DFT results

Task: estimate the rev-vdW-DF2 with spin-orbit coupling result for 2L MoSSe (SMoSe–SeMoS, AbA BcB stacking) (under 1 GPa of vertical compressive stress, atomic planes lettered upward, capitals mark anions) (remark: not checked against measurements).
Answer: theoretical E_gap 1.21 eV

Q: What does r2SCAN+rVV10 give for zinc blende GaN doped with 4.17% Cr on the cation sites (zero external stress, random alloy modelled by one Ga46Cr2N48 SQS) (remark: the same calculation in HSE06 missed its lab check)?
A: The theoretical E_gap (counting any defect levels) is 0.32 eV.

Q: What does r2SCAN meta-GGA give for polar orthorhombic Hf0.5Zr0.5O2 (No. 29) with 3.12% of the anions replaced by C and 3.12% of the O sites vacant to balance charge (zero external stress, random alloy modelled by one Hf16Zr16C2O60 SQS) (remark: not checked against measurements)?
A: The theoretical E_gap (counting any defect levels) is 2.62 eV.

Task: estimate the HSE06 on r2SCAN+rVV10 geometries result for the polar Pca2₁ phase of ZrO2 with 12.5 cat.% Ce (uniform cation-plane-crossing switching path through Pbcm (oxygen crosses), (001) film, ε_biax = 0%, one quasirandom Zr28Ce4O64 cell).
Answer: theoretical E_gap (at the transition state) 3.84 eV